Computed values

formula, method, remark, thermodynamic threshold (T = 0 K) [eV]
gas-phase ion-pair formation e⁻ + Al(MeCp)Me2 → AlMe2⁺ + MeCp⁻ + e⁻, r2SCAN-D4//ωB97X-D3(BJ), not checked against measurements, 7.91